Calculated properties

* Ta3Nb [Cmcm]: PET-OMAD-S (machine-learned potential) shear modulus (VRH average) 23.00 GPa, isotropic Young's modulus in the Voigt–Reuss–Hill (VRH) scheme 65.99 GPa, ν (Hill average) 0.435, isotropic aggregate VP 3.646 km/s, aggregate shear-wave velocity VS 1.240 km/s, elastic Debye temperature θD 161.3 K; vs lab value: Nb0.25Ta0.75 (alloy, Im-3m): Debye temperature = 260 K
* Sc3CoIn2 [P4/mmm], -2.4% biaxial strain in the (110) plane: HSE06 (remark: doubtful) average DOS within approximately ±0.2 eV of the Fermi level 0.266 states/eV per atom, E(ε) − E(0) 12.56 meV per atom